First-principles data

[HSE06 (partly with r2SCAN force constants) + T-matrix and Boltzmann transport] 3C-SiC, As substituting for C, [defect] = 1×10²⁰ cm⁻³, q = +1, ignoring scattering from mobile carriers (remark: the same calculation in r2SCAN missed its lab check on dopants that give free carriers; the defect's scattering is probably a little low; may not be converged in the phonon mesh): lattice thermal conductivity at 300 K (with only the defect's force-constant change) = 376 W/(m K)